Calculated properties

ωB97M-V//ωB97X-D3(BJ) gives the gas-phase dissociation ZnCpCl⁺ (rearranged) → ZnCl⁺ + Cp (remark: not checked against measurements) a dissociation energy (T = 0 K) of 3.24 eV.
rev-vdW-DF2 predicts that the band of the antisymmetric C-H stretch of CH3 bonded to Si (6 modes per cell) at the reacting site after the step C-H* + SiMe3(NMe2) → C-SiMe3* + HNMe2 on diamond(111), with one H on each top C atom (0.9 nm² cell) (remark: the product may have lower forms) has an ω_harm (intensity-weighted mean) of 2999 cm⁻¹.
ωB97M-V//r2SCAN+rVV10 predicts that the reaction AlH* + 2 F* → Al vacancy + AlHF2(g) at a top Al atom (originally bonded to 5 F) on α-AlF3, (11-20) surface (1.39 nm² surface cell) (remark: not checked against measurements) has an etch product desorption energy of 3.92 eV.
LAK predicts that AuCaGa [Pnma] (after r2SCAN structural relaxation, unit cell with b < a < c) has a product of bulk resistivity and electron mean free path for current along a, with constant mean free path of 30.1 ×10⁻¹⁶ Ω m², a product of bulk resistivity and electron mean free path for current along b, with constant mean free path of 16.2 ×10⁻¹⁶ Ω m², a ρ₀λ product along c (constant mean free path approximation) of 15.7 ×10⁻¹⁶ Ω m² and a ratio λ/⟨σ⟩ of mean free path to direction-averaged conductivity (constant λ) of 18.9 ×10⁻¹⁶ Ω m².